Simulation summary

Re2Th2Si2C (C2/m, no. 12); r2SCAN; R(450 nm): 48 %; R(550 nm): 49 %; R(633 nm): 48 %; R(650 nm): 47 %
NpAgTlBr6 (P-31c, no. 163); r2SCAN+rVV10; atomic volume: 34.8 Å³/atom
Np2ScTl3Te6 (C2/m, no. 12); r2SCAN+rVV10; me* at 2° from a: 0.71 m₀; electron effective mass along [010]: 1.1 m₀; electron effective mass along a direction 2° from the reciprocal axis c*: 3.2 m₀
C10H12O3N2 (P1, no. 1); r2SCAN+rVV10 shifted to the HSE06 gap; E_onset (direct absorption, α = 1/μm): 6.29 eV; calculated energy difference ΔE (absorption onset minus band gap): 0.16 eV; E_onset (direct absorption, α = 10/μm): 6.59 eV; direct absorption coefficient at 589 nm: 0.00 per μm; ideal PCE at 0.5 μm absorber thickness (direct transitions only): 0.0 %
Ga8ZnPt6 (R-3, no. 148); r2SCAN; mean net atomic charge of Pt from Bader analysis: -1.13 e; mean net atomic charge of Zn from Bader analysis: 0.63 e; mean net atomic charge of Ga from Bader analysis: 0.77 e
Al2In2Sr3 (C2/m, no. 12); r2SCAN; average volume of strontium atoms by Bader partitioning: 22.9 Å³; average volume of indium atoms by Bader partitioning: 48.0 Å³; average volume of aluminum atoms by Bader partitioning: 31.1 Å³
Al3ScY2 (P4/mmm, no. 123); r2SCAN; DOS at EF: 0.40 per eV per atom
Ir12Rh3Cr (P4/mmm, no. 123); r2SCAN; mean net atomic charge of Cr from Bader analysis: 1.15 e; mean net atomic charge of Rh from Bader analysis: 0.16 e; mean net atomic charge of Ir from Bader analysis: -0.14 e